DFT results

- the reaction Ir(C2H4)2(acac)* → Ir(CH3C(O)CC(CH3)O)(C2H4)2* + H* on Ir(111) precovered with 5.6 NH per nm², 1.61 nm² cell, acac: acetylacetonate: r²SCAN+rVV10//rev-vdW-DF2 (remark: the same calculation in rev-vdW-DF2 missed its lab check on clean surfaces' barriers; the layer has a lower arrangement that the search missed; the layer rearranges into a higher form than its reference, and a lower one may exist; the search may have missed a lower arrangement of the layer) ETS − EIS, with the adsorbed reactant as initial state 1.26 eV, energy of the activated complex relative to the reactant in the gas phase -0.78 eV, ΔΔE_TS (covered − clean, each vs. gas phase) 1.61 eV
- SiCl2-elimination step cyclo[C(CH2CH3)(SiCl2)CHCHCHCH]* → (EtCp)* + SiCl2* on a Ni/Si-terminated NiSi(010) slab (cell axes ordered b < a < c): r²SCAN+rVV10//rev-vdW-DF2 (remark: the same calculation in rev-vdW-DF2 missed its lab check) ETS − EIS, with the adsorbed reactant as initial state 1.17 eV
- reaction Rh(hfac)(CO)2* → Rh(hfac)(CO)* + CO* on Rh(111) precovered with 11.4 Al per nm², 1.57 nm² cell, hfac: hexafluoroacetylacetonate: rev-vdW-DF2 (remark: this method missed its lab check on clean surfaces' barriers; the surface itself rearranges; it may split as it lands; the layer has a lower arrangement that the search missed; the search may have missed a lower arrangement of the layer) ETS − EIS, with the adsorbed reactant as initial state 0.57 eV
- reaction Ru(CH3)Cp(CO)2* → Ru(CH2)Cp(CO)2* + H* on Ru(0001) precovered with 7.5 NH per nm², surface cell area 1.59 nm²: optB88-vdW//rev-vdW-DF2 (remark: the same calculation in rev-vdW-DF2 missed its lab check on clean surfaces' barriers; the layer has a lower arrangement that the search missed) ETS − EIS, with the adsorbed reactant as initial state 1.14 eV, energy of the activated complex relative to the reactant in the gas phase -0.88 eV, ΔΔE_TS (covered − clean, each vs. gas phase) 1.37 eV
- SiH2I2* dissociating into SiHI2* and H* on Ru/Si-terminated RuSi (CsCl type) (110) precovered with 6.2 CO per square nanometre, surface cell area 0.97 nm²: r²SCAN+rVV10//rev-vdW-DF2 (remark: the same calculation in rev-vdW-DF2 missed its lab check on clean surfaces' barriers; it may split as it lands) ETS − EIS, with the adsorbed reactant as initial state 0.54 eV
- reaction Mo((CH3)3CN)2Cl2* → Mo((CH3)3CN)2Cl* + Cl* on Mo(110) precovered with 6.8 Cl per nm², surface cell area 1.75 nm²: r²SCAN+rVV10//rev-vdW-DF2 (remark: the same calculation in rev-vdW-DF2 missed its lab check on clean surfaces' barriers; a ligand has nearly left the adsorbed molecule; an earlier saddle may be higher) ETS − EIS, with the adsorbed reactant as initial state 0.38 eV
- dissociation of adsorbed SiHF2 into adsorbed SiF2 and H on the Si/Ti-terminated Ti5Si3(0001) surface: rev-vdW-DF2 (remark: this method missed its lab check; the program warned about an electronic state) ETS − EIS, with the adsorbed reactant as initial state 0.33 eV
- dissociation of adsorbed PH2 into adsorbed PH and H on the Co/Si-terminated CoSi2(110) surface: r²SCAN+rVV10//rev-vdW-DF2 (remark: the same calculation in rev-vdW-DF2 missed its lab check) ETS − EIS, with the adsorbed reactant as initial state 0.43 eV